GGA-PBEsol gives the (010) surface of ScBi3S6 (P21/m) (7.7 Å thick film) an electron affinity of 4.29 eV.